DFT results

crystal & space group & case & functional & result \\
\hline
AlAg & P$\bar{3}$m1, #164 & periodic 2/2 multilayer & MVS & DOS within ~0.4 eV of E$_F$ 0.234 states/eV per atom \\
InSnCu2 & P-6m2 & 1 + 1 superlattice & PET-OMAD-S (machine-learned potential) & VRH shear modulus G 26.39 GPa; E$_{VRH}$ 71.70 GPa; Γ-point frequency of the computational cell's topmost phonon branch 238.1 1/cm; Poisson's ratio (Hill) 0.358; isotropic aggregate V$_P$ 3.811 km s⁻¹; polycrystalline transverse sound velocity 1.790 km s⁻¹ \\
Cu$_6$SiGe & P2$_1$/m, #11 & periodic 2/2 multilayer & r2SCAN & atomic volume 12.0 Å3/atom \\
Pt$_4$CuAl$_3$ & Pmmm, #47 & - & r2SCAN & atomic volume 14.0 Å3/atom \\